1. clean (-111) face of HfO2 in the monoclinic phase, O atom (in C12H10Co2O6; bonded to C; one of 3 alike) of reacted dicobalt hexacarbonyl tert-butylacetylene (rearranged), adsorbed at a surface density of 0.76 × 10¹⁴ per cm²: r2SCAN ΔSCF on r2SCAN+rVV10 geometries (remark: not checked against measurements; other products may be lower; less sure, as electrons probably drifted into a level that the hole pulls down) core-level O 1s binding-energy shift (relative to O bonded to C in gaseous CCTBA) -0.11 eV, final-state (screening) part of the O 1s shift (relative to O bonded to C in gaseous CCTBA) -1.00 eV